Computed values

crystal	symmetry	theory	result
Ca4ZnO5	I4, tetragonal	r2SCAN+rVV10	shear modulus 72 GPa; Young's modulus 180 GPa
Mg7In8ReF40	P-1	r²SCAN	ρ_calc 4.51 g/cm³; E_hull (compound itself excluded from the hull) 93 meV per atom; cohesive energy 4.37 eV atom⁻¹; DOS at E_F 0.06 per eV per atom